[HSE06 ΔSCF on r2SCAN+rVV10 geometries] hydroxyl-covered monoclinic HfO2(-111) with OH densities of 2.3 nm⁻² (terminal) and 2.3 nm⁻² (bridging), surface Hf atom (bonded to 6 O, and to O of the adsorbate; 1.8 Å below the adsorbate-free surface's top heavy atom) beside the adsorbed product of the step O-SiH2(NHtBu)* + H2O → O-SiH2(OH)* + tBuNH2 (earlier: SiH2(NHtBu)2 binds at O-H and loses NHtBu as tBuNH2), surface concentration Γ = 0.76 nm⁻² (remark: its lab check passed, but had no case like this; the product may have lower forms; less sure for a transition metal in a compound): Hf 4f7/2 CLS relative to the substrate component = 0.18 eV